First-principles data

With DFT-HSE06, we obtain for Na8TiO6 [I-4] a calculated least direct gap of 3.89 eV.